- Cs$_5$H$_4$Br (C2/m): PET-OMat-S (machine-learned potential) (remark: without LO-TO splitting) highest optical phonon frequency at Γ 590 cm-1
- Fe2AlB2 (P4/mbm), (100) surface, 8.3 Å film: HISS (remark: doubtful: it includes the strain energy of another functional's geometry) specific surface energy 2.7 J m-2
- ZrWGe (Pnma), (1 0 0)-oriented surface, 14.0 Å film: HSEsol+SOC computed E$_g$ 0.0 eV
- Ni$_3$Ge$_2$ (R$\bar{3}$m): SevenNet-l3i5 (machine-learned potential) cell volume per atom 13 A^3/atom
- Hf3Ti2S4Se6, neutral Ti vacancy (next to 4 S and 2 Se) in a sheet, 30-atom cell, from the pure elements: r²SCAN (remark: doubtful: the cell, or its vacuum, may be too small for this result) formation enthalpy 6.3 eV
- ordered PtS$_{0.2}$Se$_{0.8}$Te (P3m1): SOGGA11 density of states N(E) averaged over approximately E$_F$ ± 0.4 eV 0.404 states/eV per atom
- ScIrO$_4$ (P2$_1$/c), (0 0 1)-oriented surface, 3.5 Å film: r²SCAN IP 6.2 eV
- ordered Mg$_{0.5}$Cd$_{0.5}$S$_{0.5}$Te$_{0.5}$ (I2$_1$2$_1$2$_1$), arsenic-for-sulfur substitution, 1 in 8: r²SCAN lattice parameter along the a axis 6.212 Å, b lattice parameter 6.212 Å, c-axis lattice parameter 12.07 Å, ⟨d$_{NN}$⟩ (dopant site, 4-fold coordination) 2.637 Å, relative change in volume per atom 0.934 %
- Al$_5$N$_4$As (Cm), selenium-for-nitrogen substitution (site 1 of 2), 1 in 12: r²SCAN density of states N(E) averaged over approximately E$_F$ ± 0.4 eV 0.097 states/eV per atom
- ordered Ga$_{0.4}$Al$_{0.6}$ (R$\bar{3}$m), (10$\bar{1}$1)-oriented surface, 7.5 Å film: r²SCAN+SOC electron work function 4.3 eV
- Cu$_2$ZnSiSSe$_3$ (Cm), (0 1 0)-oriented surface, 7.7 Å film: HSE06 computed min. direct gap 2.325 eV
- BiCrF$_6$ (R$\bar{3}$), neutral vacancy on the chromium sublattice, 32-atom cell: PBEsol average nearest-neighbor outward relaxation at the defect site 0.448 Å, largest host-atom relaxation distance 0.504 Å
- Cd$_4$HgZnS$_6$ (P3m1), neutral mercury-on-sulfur antisite (site 5 of 6), 36-atom cell: HSE06 (remark: doubtful: the moment doesn't fit the electron count, so bands are partly filled on this k-mesh) computed largest spacing between adjacent energy levels near the Fermi level 0.972 eV, computed HOMO-LUMO energy gap ΔE$_{HL}$ 0.000 eV, total spin moment m$_s$ of the cell 1.5 Bohr magnetons, largest single-site spin moment (m$_{max}$) 0.188 Bohr magnetons
- Co$_2$AgAl (P3m1), (11$\bar{2}$0)-oriented surface, 5.4 Å film: HSE06 computed E$_g$ 0.0 eV
- ZrPt4Hg3Au (Fmm2): r²SCAN-L computed E$_g$ 0.0 eV
- ScRhCoIn (F-43m), (110) surface, 4.4 Å film: r²SCAN electron work function 3.9 eV
- barytocalcite Ba$_{0.5}$Ca$_{0.5}$CO$_3$, (0 1 0)-oriented surface, 5.2 Å film: r²SCAN+D3(BJ)-ATM EA 1.7 eV
- hexagonal Cr$_2$N, (10$\bar{1}$0)-oriented surface, 16.3 Å film: r²SCAN computed E$_g$ 0.0 eV; vs lab value: bulk Cr2N (P-31m): band gap = 0 eV (metallic, no gap)
- Sn$_3$Ge$_5$Si$_4$ (Cm), carbon-for-germanium substitution (site 5 of 5), 1 in 15: PET-OMAD-S (machine-learned potential) substitutional energy 1.8 eV
- Ba3Zn2NiO6 (C2): PBEsol longitudinal wave speed c$_L$ in a polycrystal 4.746 km/s, transverse wave speed c$_T$ in a polycrystalline solid 2.276 km/s, Debye temperature Θ$_D$ from the average sound velocity 300.4 K
- NaNiO$_6$I (P312): DD-RSH-CAM computed largest spacing between adjacent energy levels near the Fermi level 4.549 eV, computed HOMO-LUMO energy gap ΔE$_{HL}$ 4.549 eV
- LuBiO$_4$ (C2/c), neutral helium interstitial, 24-atom cell, from the pure elements: LDA (remark: doubtful: it includes the strain energy of another functional's geometry) formation enthalpy 0.6 eV
- 15R-SiC (R3m), vanadium-for-silicon substitution (site 5 of 5), 1 in 35: r²SCAN (remark: doubtful: the run may have ended in a false, metastable or unconverged electronic or spin state) substitutional energy 2.2 eV
- TaTe$_2$, niobium-for-tantalum substitution in a sheet, 1 in 12: PBEsol electron work function 4.9 eV